* GaRhF6 (R-3): N12 (remark: doubtful) harmonic average of the effective mass of holes over crystal directions 6.473 m_0